Calculated properties

- the gas-phase ion-pair formation e⁻ + GeMe(OH) → Ge(OH)⁺ + CH3⁻ + e⁻: ωB97M-V//ωB97X-D3(BJ) (remark: not checked against measurements) thermochemical threshold energy at 0 K 9.50 eV
- BH₃ on clean Ru(0001), coverage 0.99 per nm², intact: RPBE (remark: the same calculation in r2SCAN+rVV10 missed its lab check) adsorption energy (against half a free B2H6 molecule) -1.49 eV
- Si(111) with one F on each top Si atom, etch step (*Si)SiF3 + F2(g) → *SiF + SiF4(g) (F2 breaking the last Si-Si back bond; once the site has reacted with 2 F2), 1.15 nm² cell: r2SCAN+rVV10 (remark: an adsorbed atom starts beneath the surface; other bonds change too; the product probably lies well above its usual form) zero-point correction to the reaction energy (from the separated reactants to the separated products) 0.06 eV
- bond scission in adsorbed SiClF₂ yielding SiF₂* + Cl* on the Si/Ti-terminated (131) plane of the C54 polymorph of TiSi₂ (Miller indices for a < b < c): RPBE//rev-vdW-DF2 activation barrier from the adsorbed reactant 0.00 eV
- α-cristobalite SiO₂(101) slab with single (Q3) silanols at a coverage of 4.9 nm⁻², C atom (in C6H19AlHfN3O2; bonded to 3 H and N; one of 6 alike) of the adsorbed product of the step Al-O-H* + Hf(NMe2)4 → Al-O-Hf(NMe2)3* + HNMe2 (earlier: AlMe3 monomer binds at O-H and loses Me as CH4, then H2O replaces the grafted group's Me with OH, releasing CH4 (twice)), coverage 0.61 per nm²: HSE06 ΔSCF on r2SCAN+rVV10 geometries (remark: its lab check passed, but had no case like this; the product may have lower forms) core-level C 1s binding energy (from the vacuum level of the adsorbate-free surface, calibrated to one measured line) 290.90 eV
- low-density a-InGaZnO₄ (ρ = 4.75 g/cm³), O atom (neighbours Ga at 1.80 Å (which has 3 O), Ga at 1.86 Å (4 O), Zn at 2.01 Å (4 O); 2.18 Å from the defect) at an O vacancy (charge +2; the missing O was bonded to 1 In, 1 Ga and 1 Zn; nearest metals Zn at 1.9 Å, In at 2.2 Å, Ga at 2.5 Å, Ga at 3.2 Å and Ga at 3.3 Å): HSE06 on r2SCAN geometries (remark: such values missed their lab check; a learned potential made the glass) quadrupole coupling C_Q of ¹⁷O 4.77 MHz, field-gradient asymmetry η 0.48
- the reaction Rh(CH2CHCH2)* → Rh(CH2CHCH)* + H* on Si-terminated MnP-type RhSi(011) (axes b < a < c): harmonic transition-state theory on r2SCAN+rVV10//rev-vdW-DF2 (remark: the same calculation in rev-vdW-DF2 missed its lab check on barriers; the barrier may be too low, as DFT didn't follow the whole path) log10 of the forward rate constant in s⁻¹ (200 °C) 0.5, log10 of the forward rate constant in s⁻¹ (300 °C) 2.6, log10 of the forward rate constant in s⁻¹ (400 °C) 4.1, log10 of the backward rate constant in s⁻¹ (300 °C, per site at unit coverages) 7.9
- breaking of the Si-O bond in a cluster model of SiO₂, Si(OH)F₂-OSiH₃, on reaction with HF₂⁻ in the aqueous phase, 1 further explicit water, etchant at 1 mol/L, associative path: ωB97M-V/SMD//B3LYP-D4 (remark: this method missed its lab check; with so few waters the separated reactants lie too high, so the etchant seems too reactive) Gibbs energy barrier at 25 °C (largest rise from the reactants or any minimum reached first) 39.8 kJ/mol, log10 of the Eyring rate per bond in s⁻¹ (25 °C, 1 mol/L of etchant) 5.8, log10 of the second-order Eyring rate constant per bond in L mol⁻¹ s⁻¹ (25 °C, dilute limit) 7.6